Computed values

| formula | case | theory | remark | result |
|---|---|---|---|---|
| Si₂H₆/TaSi₂(10-12) (Si-terminated) | - | r2SCAN+rVV10//rev-vdW-DF2 | the same calculation in rev-vdW-DF2 missed its lab check on binding energies; an adsorbate has partly split | adsorption free energy in the harmonic approximation at 200 °C and 10 Pa -0.29 eV; adsorption free energy in the harmonic approximation at 300 °C and 10 Pa -0.02 eV; adsorption free energy in the harmonic approximation at 400 °C and 10 Pa 0.25 eV |
| layered hexagonal (held flat) GaN with Y on 8.33% of the cation sites | clamped to the wurtzite phase's (0001) plane at -3% biaxial strain, one quasi-random Ga44Y4N48 cell | r2SCAN+rVV10 | not checked against measurements | energy above the wurtzite film 618.2 meV per formula unit |
| native copper oxide modeled as Cu₂O(100) with 5.6 bridging OH nm⁻² | MoCl5 adsorbed on a full inhibitor layer of butylphosphonic acid (bound by BuPO3H2 + OH* → PC4H10O3* + H2O; 5.6 per nm²), less one molecule per cell,, 1.43 nm² cell, gas at 10 Pa | transition-state theory on rev-vdW-DF2//r2SCAN+rVV10 | not checked against measurements; its electronic state is in doubt; the adsorbed precursor is ionized, so this holds only at about one per cell; the reference layer relaxed to a lower form; with estimated vibrations | log10 θeq of the intact molecule at 400 °C, neglecting reactions -6.3 |
| gaseous PH2(OMe)⁺ | doublet, cation of: methoxyphosphine | ωB97X-D3(BJ) | - | P–H interatomic distance (central atom to ligand) 1.404 Å; P–O distance 1.548 Å; hydrogen–phosphorus–hydrogen angle 111 degrees; smallest H–P–O bond angle 106 degrees; largest ∠H–P–O 111 degrees |
| bare Cu(100) following oxygen adsorption, 3.9 × 10¹⁴ cm⁻² O added | removal of one surface atom as CuO(g), 1.01 nm² cell | r2SCAN+rVV10 | not checked against measurements; an upper bound | minimum removal energy over the sites sampled, any ligands coming from the surface 6.52 eV |
| bare W(110) | reaction Mo(C6H6)2 → C12H11Mo* + H* (by C-H scission) at a full inhibitor layer of (dimethylamino)trimethylsilane (bound by SiMe3(NMe2) → SiC5H14N* + ½ H2; 2.0 per nm²), less one molecule per cell,, 1.48 nm² cell | r2SCAN+rVV10 | - | d(C–H) of the reacting pair at the TS 1.44 Å; d(H–W) of the reacting pair at the TS 1.85 Å; d(C–W) of the reacting pair at the TS 2.14 Å |
| single Sb atom on S-deficient freestanding monolayer 1H-MoS₂, two neighbouring S atoms removed from the top surface | - | rev-vdW-DF2 on r2SCAN+rVV10 geometries | the same calculation in r2SCAN+rVV10 missed its lab check | Eb at the lowest-energy site, relative to the free atom (positive = bound) 3.38 eV; transition-state energy relative to the isolated atom, for passage through the sheet 2.91 eV; ΔE_min (ref. adatom on pristine sheet) -2.89 eV; transition-state energy for passing through the sheet, relative to an adatom on the pristine sheet 3.40 eV |
| methylated amorphous SiO2 (a model of SiOCH), with 2.8 Si-CH3 and 1.4 OH per nm² | reaction CF3C2H4SH → C3H4F3S* + H* (by S-H scission, opening one of the surface's Si-O bonds), 1.45 nm² cell | ωB97M-V//r2SCAN+rVV10 | r2SCAN+rVV10 missed its lab check on barriers; one patch of a glass that a learned potential made; the slab may have a lower form | activation energy from the adsorbed state 1.61 eV; transition-state level, with the zero of energy at the separated reactants 0.87 eV |
| rutile tin dioxide | Rh substitutional on Sn (RhSn) | DD-RSH-CAM | - | zero-phonon line energy E_ZPL for capture of an electron by the defect with charge +1 2.61 eV; relaxation energy E_rel (electron capture, initial charge +1) 0.72 eV; average phonon energy for electron capture in charge state +1 81 meV; Huang–Rhys factor S (lower bound, electron capture, q = +1) 8.9; classical NMP barrier (e⁻ capture, initial charge state +1) 1.24 eV; PL band maximum ħω_max for radiative capture of a CBM electron in charge state +1 1.89 eV |
| ScCl₂(PH₃)⁻ + Cl dissociation channel of electron attachment to an isolated ScCl₃(PH₃) molecule | - | B2GP-PLYP-D3(BJ)//ωB97X-D3(BJ) | not checked against measurements; a ground state's spin is unsure | thermochemical threshold Eth(0 K) 4.68 eV |
| clean c-TaN(100) with a distorted structure | surface Ta atom (bonded to 5 N, and to C of the adsorbate; 0.5 Å below the adsorbate-free surface's top heavy atom) beside reacted CF4 (split into CF2 (on Ta) and 2 × F (on Ta)), coverage 0.65 per nm² | r2SCAN ΔSCF on r2SCAN+rVV10 geometries | its lab check passed, but had no case like this; the thin slab distorts; the surface is metastable, as it has a lower form; the slab is probably too thin, so it may be 0.4 eV off; its calibration, in a metal, may not carry over; other products may be lower | Fermi-referenced Ta 4f7/2 XPS binding energy calibrated to a single measured peak 23.45 eV |
| Zn in place of one Ir atom in the top plane of the Ir(111) surface | - | rev-vdW-DF2 | - | Zn height above the topmost atoms of the clean surface 0.26 Å; off-site relaxation distance of zinc 0.26 Å; distance from the zinc atom to its nearest iridium neighbor 2.78 Å; Zn Bader charge 0.49 e; maximum relaxation distance of any host atom 0.04 Å |
| Mo(110), with half a layer of O in threefold hollows (2×1) | etch step *Mo + *OH + HCl(g) → *Mo-Cl + H2O(g) (HCl turning OH into H2O; once the site has reacted with 1 HCl), 1.12 nm² cell | RPBE//r2SCAN+rVV10 | not checked against measurements | activation barrier relative to the adsorbed state 0.48 eV; relative energy of the transition state, with the separated reactants as zero 0.40 eV; backward barrier from the adsorbed product state 0.92 eV |
| amorphous InGaZnO₄ with an OH coverage of 6.9 nm⁻² | etch step HBr(g) → Br (on 1 Ga) + H (on 1 O) (HBr splitting its H-Br bond, starting over Zn and O), 1.16 nm² cell | HSE06-D3(BJ)//r2SCAN+rVV10 | not checked against measurements; one patch of a glass that a learned potential made; other bonds change too; the surface is metastable, as it has a lower form | energy of reaction ΔEr for the same dissociation to the most energetically favorable product found (referenced to separated reactants, bonding not necessarily as written) -2.08 eV |
| single Ni atom on freestanding 1H-MoTe₂ monolayer with one Te vacancy in the top Te layer | at the transition state for passing through | r2SCAN+rVV10 | - | signed height from the midplane of the layer, positive above -0.10 Å; Bader charge on the Ni atom -0.25 e; μ_Ni (Hirshfeld) 0.00 Bohr magnetons; net spin moment 0 Bohr magnetons; shortest nickel–molybdenum distance 2.35 Å; shortest nickel–tellurium distance 2.61 Å |
| the gas-phase dissociative ionization e⁻ + SiMe3(nPr) → SiMe2(nPr) + CH3⁺ + 2 e⁻ | - | r2SCAN-D4//ωB97X-D3(BJ) | not checked against measurements | thermochemical threshold Eth(0 K) 13.78 eV |